Calculated properties

## Ti_Nb in the outermost atomic layer of Nb(110)
RPBE on rescaled rev-vdW-DF2 geometries results
remark: the same calculation in rev-vdW-DF2 missed its lab check on pure metals
ΔE_sub (Ti from Ti(s), Nb to Nb(s)): -0.07 eV
segregation energy ΔE_seg referenced to a like site 4.6 Å beneath the surface (negative values favour this site): -0.15 eV

## Ta(110) slab with a single Al-for-Ta substitution at 2.2 Å depth
rev-vdW-DF2 results
remark: this method missed its lab check on pure metals
ΔE_sub (Al from Al(s), Ta to Ta(s)): -0.06 eV
segregation energy ΔE_seg referenced to a like site 4.6 Å beneath the surface (negative values favour this site): 0.26 eV